Simulation summary

Zr3PtNiCuAl3 (P-6) / HISS / computed electronic band gap: 0.00 eV
Mo2Mn (I4/mmm), on the lattice of Nb2Mn / r²SCAN / computed electronic band gap: 0.00 eV
HfGe2 (Cmcm) / TM / computed electronic band gap: 0.00 eV [observed: band gap 0 eV (a metal, no gap)]
Ti6C3S2 (C2/m), -1% biaxial strain in the (100) plane / HSEsol / computed electronic band gap: 0.00 eV